crystal & space group & case & theory & remark & formation energy [eV] \\
\hline
ordered Mg$_{0.125}$Cd$_{0.125}$Zn$_{0.75}$O & #156 & neutral vacancy on the oxygen sublattice (VO) (site 4 of 4), 32-atom supercell, elemental reference states & r²SCAN+rVV10 & doubtful: it includes the strain energy of another functional's geometry & 3.8 \\
UPdSb$_{2}$ & #129 & neutral palladium self-interstitial (Pd$_{i}$), 32-atom supercell, elemental reference states & r²SCAN & doubtful: it includes the strain energy of another functional's geometry & -1.5 \\